Computed values

When a surface O atom (bonded to 3 Al; accepting an H bond from O; 2.4 Å below the adsorbate-free surface's top heavy atom) beside reacted SiMe3Cl (split into C3H9Si (on O) and Cl (on Al)) on hydroxylated α-Al2O3(0001), with 5.1 terminal OH and 5.1 bridging OH per nm² (coverage 0.73 per nm²) is calculated with r2SCAN+rVV10 (remark: other products may be lower), the smallest bond length d(O–Al) is 1.77 Å, the d_max(O–Al) is 1.90 Å and the H···acceptor distance of the hydrogen bond accepted from O is 1.57 Å.